Computed values

hydrogen interstitial (H_i) in amorphous In-W oxide with In:W = 14:1, 156-atom model no. 1
functional: HSE06 (relaxed in HSE06)
remark: a learned potential made the glass; the activation energy is too high, to judge by measurements
percolation threshold energy for long-range hopping above the most stable site, charge state +1: 1.47 eV

oxygen vacancy (V_O) in amorphous indium gallium zinc oxide with In:Ga:Zn = 3:2:1, 174-atom model no. 5
functional: DD-PBE0
remark: a learned potential made the glass; not checked against measurements
percolation threshold energy for long-range hopping above the most stable site, charge state +2: 1.29 eV

V_O defect in amorphous In-Zn oxide, In/Zn = 5/1, 174-atom model no. 5
functional: r2SCAN meta-GGA
remark: a learned potential made the glass; not checked against measurements; corrected for the glass's own relaxation
percolation threshold energy for long-range hopping above the most stable site, charge state +2: 0.98 eV

amorphous In₂O₃ containing an H_i defect, 180-atom model no. 7
functional: HSE06 (relaxed in HSE06)
remark: a learned potential made the glass; the activation energy is too high, to judge by measurements
percolation threshold energy for long-range hopping above the most stable site, charge state +1: 1.28 eV

an O vacancy in amorphous Ga2O3, 180-atom sample no. 3
functional: HSE06 hybrid DFT
remark: a learned potential made the glass; not checked against measurements
percolation threshold energy for long-range hopping above the most stable site, charge state +2: 1.55 eV

H_i defect in amorphous In-Ga-Zn oxide, cation ratio In:Ga:Zn = 2:1:1, 171-atom model no. 3
functional: r2SCAN meta-GGA
remark: a learned potential made the glass; the activation energy is too high, to judge by measurements
percolation threshold energy for long-range hopping above the most stable site, charge state +1: 1.49 eV

V_O defect in amorphous Ga-Zn oxide, Ga/Zn = 1/2, 156-atom model no. 5
functional: HSE06 hybrid DFT
remark: a learned potential made the glass; not checked against measurements
percolation threshold energy for long-range hopping above the most stable site, charge state +2: 1.60 eV

hydrogen interstitial (H_i) in amorphous In-Ga oxide with In:Ga = 2:1, 180-atom model no. 1
functional: HISS
remark: a learned potential made the glass; the activation energy is too high, to judge by measurements
percolation threshold energy for long-range hopping above the most stable site, charge state +1: 1.29 eV

an O vacancy in amorphous In-Ga oxide (In:Ga = 1:1), 180-atom sample no. 2
functional: DD-PBE0
remark: a learned potential made the glass; not checked against measurements; corrected for the glass's own relaxation
percolation threshold energy for long-range hopping above the most stable site, charge state +2: 1.22 eV

H interstitial in amorphous InGaZnO₄ (cooling rate 3 K/ps), 168-atom model no. 8
functional: HSE06 hybrid DFT
remark: a learned potential made the glass; the activation energy is too high, to judge by measurements
percolation threshold energy for long-range hopping above the most stable site, charge state +1: 1.26 eV

H_i defect in amorphous In-Ga-Zn oxide, cation ratio In:Ga:Zn = 4:1:1, average of all samples
functional: HSE06 hybrid DFT
remark: a learned potential made the glass; the activation energy is too high, to judge by measurements
percolation threshold energy for long-range hopping above the most stable site, charge state +1: 1.41 eV

interstitial H in amorphous In-Ga-Zn oxide (In:Ga:Zn = 2:1:2), 161-atom sample no. 6
functional: HISS
remark: a learned potential made the glass; the activation energy is too high, to judge by measurements
percolation threshold energy for long-range hopping above the most stable site, charge state +1: 1.60 eV

hydrogen interstitial (H_i) in amorphous In-Ga oxide with In:Ga = 1:2, 180-atom model no. 7
functional: DD-PBE0
remark: a learned potential made the glass; the activation energy is too high, to judge by measurements
percolation threshold energy for long-range hopping above the most stable site, charge state +1: 1.35 eV

hydrogen interstitial (H_i) in amorphous In-Zn oxide with In:Zn = 2:1, 168-atom model no. 3
functional: HISS
remark: a learned potential made the glass; the activation energy is too high, to judge by measurements
percolation threshold energy for long-range hopping above the most stable site, charge state +1: 1.90 eV

V_O defect in amorphous In-Zn oxide, In/Zn = 1/5, 150-atom model no. 4
functional: HSE06 (relaxed in HSE06)
remark: a learned potential made the glass; not checked against measurements; the highest saddle's energy is only estimated
percolation threshold energy for long-range hopping above the most stable site, charge state +2: 1.21 eV

V_O defect in amorphous In-Zn oxide, In/Zn = 1/2, 156-atom model no. 5
functional: r2SCAN meta-GGA
remark: a learned potential made the glass; not checked against measurements
percolation threshold energy for long-range hopping above the most stable site, charge state +2: 1.03 eV

oxygen vacancy (V_O) in amorphous indium gallium zinc oxide with In:Ga:Zn = 1:3:2, 168-atom model no. 2
functional: HSE06 (relaxed in HSE06)
remark: a learned potential made the glass; not checked against measurements
percolation threshold energy for long-range hopping above the most stable site, charge state +2: 1.95 eV

H_i defect in amorphous In-Ga-Zn oxide, cation ratio In:Ga:Zn = 1:1:2, 162-atom model no. 3
functional: HSE06 hybrid DFT
remark: a learned potential made the glass; the activation energy is too high, to judge by measurements
percolation threshold energy for long-range hopping above the most stable site, charge state +1: 1.04 eV

V_O defect in amorphous Ga-Zn oxide, Ga/Zn = 5/1, 174-atom model no. 7
functional: r2SCAN meta-GGA
remark: a learned potential made the glass; not checked against measurements
percolation threshold energy for long-range hopping above the most stable site, charge state +2: 1.40 eV

H_i defect in amorphous In-Ga-Zn oxide, cation ratio In:Ga:Zn = 4:2:3, 168-atom model no. 6
functional: DD-PBE0
remark: a learned potential made the glass; the activation energy is too high, to judge by measurements
percolation threshold energy for long-range hopping above the most stable site, charge state +1: 1.18 eV

interstitial H in amorphous In-Ga-Zn oxide (In:Ga:Zn = 1:3:6), 154-atom sample no. 7
functional: HSE06 (relaxed in HSE06)
remark: a learned potential made the glass; the activation energy is too high, to judge by measurements
percolation threshold energy for long-range hopping above the most stable site, charge state +1: 1.20 eV

oxygen vacancy (V_O) in amorphous indium gallium zinc oxide with In:Ga:Zn = 5:1:3, 168-atom model no. 6
functional: HSE06 (relaxed in HSE06)
remark: a learned potential made the glass; not checked against measurements
percolation threshold energy for long-range hopping above the most stable site, charge state +2: 1.33 eV

oxygen vacancy (V_O) in amorphous indium gallium zinc oxide with In:Ga:Zn = 1:1:4, 156-atom model no. 3
functional: DD-PBE0
remark: a learned potential made the glass; not checked against measurements; the highest saddle's energy is only estimated
percolation threshold energy for long-range hopping above the most stable site, charge state +2: 1.50 eV

H_i defect in amorphous In-Ga-Zn oxide, cation ratio In:Ga:Zn = 2:3:1, 174-atom model no. 4
functional: HISS
remark: a learned potential made the glass; the activation energy is too high, to judge by measurements
percolation threshold energy for long-range hopping above the most stable site, charge state +1: 1.63 eV

V_O defect in amorphous Ga-Zn oxide, Ga/Zn = 2/1, 168-atom model no. 4
functional: DD-PBE0
remark: a learned potential made the glass; not checked against measurements
percolation threshold energy for long-range hopping above the most stable site, charge state +2: 1.43 eV

V_O defect in amorphous In-Zn oxide, In/Zn = 1/3, 153-atom model no. 2
functional: HISS
remark: a learned potential made the glass; not checked against measurements; the highest saddle's energy is only estimated
percolation threshold energy for long-range hopping above the most stable site, charge state +2: 1.89 eV

interstitial H in amorphous In-Zn oxide (In:Zn = 1:1), 162-atom sample no. 4
functional: r2SCAN meta-GGA
remark: a learned potential made the glass; the activation energy is too high, to judge by measurements; corrected for the glass's own relaxation
percolation threshold energy for long-range hopping above the most stable site, charge state +1: 1.52 eV

H_i defect in amorphous In-Ga-Zn oxide, cation ratio In:Ga:Zn = 5:1:6, 162-atom model no. 2
functional: r2SCAN meta-GGA
remark: a learned potential made the glass; the activation energy is too high, to judge by measurements
percolation threshold energy for long-range hopping above the most stable site, charge state +1: 1.04 eV

H_i defect in amorphous In-Ga-Zn oxide, cation ratio In:Ga:Zn = 10:1:1, 177-atom model no. 3
functional: HSE06 hybrid DFT
remark: a learned potential made the glass; the activation energy is too high, to judge by measurements
percolation threshold energy for long-range hopping above the most stable site, charge state +1: 1.35 eV

H_i defect in amorphous In-Ga-Zn oxide, cation ratio In:Ga:Zn = 1:4:1, 174-atom model no. 8
functional: HISS
remark: a learned potential made the glass; the activation energy is too high, to judge by measurements
percolation threshold energy for long-range hopping above the most stable site, charge state +1: 1.79 eV

H_i defect in amorphous In-Ga-Zn oxide, cation ratio In:Ga:Zn = 2:2:1, 168-atom model no. 8
functional: HSE06 hybrid DFT
remark: a learned potential made the glass; the activation energy is too high, to judge by measurements
percolation threshold energy for long-range hopping above the most stable site, charge state +1: 1.28 eV